{"compound": "half-Heusler MnNiSb", "space_group": "F-43m", "method": "MS2", "longitudinal sound velocity [km s⁻¹]": 4.98, "transverse sound velocity [km s⁻¹]": 2.68, "ΘD [K]": 348, "measured": "Debye temperature 312 K (bulk value, inelastic neutron scattering)"}